methylated amorphous SiO$_{2}$ with 2.8 Si-CH$_{3}$/nm² and 1.4 OH/nm² (model of SiOCH), reaction [C4H9O3P]H* + MoCl5 → [C4H9O3P]MoCl4* + HCl at a full inhibitor layer of butylphosphonic acid (bound by BuPO3H2 + OH* → PC4H10O3* + H2O; 0.7 per nm²), lateral cell area: 1.45 nm² by r2SCAN+rVV10 (remark: not checked against measurements; one patch of a glass that a learned potential made; the slab may have a lower form) => transition-state energy (relative to the separated reactants) -0.50 eV, activation barrier (from the adsorbed state) 0.93 eV